Calculated properties

| Crystal | Symmetry | System | Theory | Remark | Threshold energy hν for an absorption coefficient of 1 per micron [eV] |
|---|---|---|---|---|---|
| O9Ti2V4 | P-3c1 | gap: own, wavelength: 1200, thickness: 50 | r2SCAN+U with independent particles and r2SCAN+U's gap, where absorption reaches 1 per μm | - | 0.99 |
| N7ScSi4Sr | P63mc | gap: HSE06, wavelength: 589, thickness: 500 | r2SCAN with independent particles and HSE06's gap, where absorption reaches 1 per μm | by direct transitions alone, 0.24 eV above the indirect gap | 4.58 |
| ahrensite (Fe2O4Si) | - | - | r2SCAN+U with independent particles and r2SCAN+U's gap, where absorption reaches 1 per μm | by direct transitions alone, 0.10 eV above the indirect gap | 2.71 |
| O6Sc3Y | Ia-3 | - | an independent-particle absorption spectrum (r2SCAN, shifted to HSE06's gap) | by direct transitions alone, 0.69 eV above the indirect gap | 6.10 |
| La3O6V | Cmc21 | - | r2SCAN+U with independent particles and r2SCAN+U's gap, where absorption reaches 1 per μm | - | 1.65 |
| Ni2O9V4 | Cc | - | r2SCAN+U with independent particles and r2SCAN+U's gap, where absorption reaches 1 per μm | - | 0.48 |
| O4TiV2 | Fd-3m | gap: HSE06, wavelength: 589, thickness: 30 | r2SCAN+U with independent particles and HSE06's gap, where absorption reaches 1 per μm | by direct transitions alone, 0.11 eV above the indirect gap | 2.18 |
| Cs2LiNbS4 | Fddd | - | r2SCAN+rVV10 with independent particles and HSE06's gap, where absorption reaches 1 per μm | - | 3.59 |
| AsBr2Li5S4 | Amm2 | - | r2SCAN with independent particles and HSE06's gap, where absorption reaches 1 per μm | by direct transitions alone, 0.33 eV above the indirect gap | 3.54 |
| tetragonal MgO6Sr2W | - | gap: HSE06, wavelength: 589, thickness: 500 | r2SCAN with independent particles and HSE06's gap, where absorption reaches 1 per μm | - | 4.71 |
| Cu2Ga2S3Te | C2 | gap: HSE06, wavelength: 589, thickness: 500 | r2SCAN+rVV10 with independent particles and HSE06's gap, where absorption reaches 1 per μm | - | 1.92 |
| Cd3O4Sr | Cmmm | gap: HSE06, wavelength: 589, thickness: 500 | r2SCAN with independent particles and HSE06's gap, where absorption reaches 1 per μm | 0.81 eV above the gap | 2.30 |
| O5SrV2 | Pmmn | gap: own, wavelength: 633, thickness: 200 | r2SCAN+U with independent particles and r2SCAN+U's gap, where absorption reaches 1 per μm | by direct transitions alone, 0.09 eV above the indirect gap | 1.77 |
| Ba3MgNbO9Ta | P3m1 | gap: HSE06, wavelength: 589, thickness: 500 | r2SCAN with independent particles and HSE06's gap, where absorption reaches 1 per μm | by direct transitions alone, 0.36 eV above the indirect gap | 4.88 |
| GeN3P | P21 | - | r2SCAN with independent particles and HSE06's gap, where absorption reaches 1 per μm | by direct transitions alone, 0.06 eV above the indirect gap | 5.54 |
| Al2Cu2SeTe3 | C2 | - | r2SCAN+rVV10 with independent particles and HSE06's gap, where absorption reaches 1 per μm | - | 2.20 |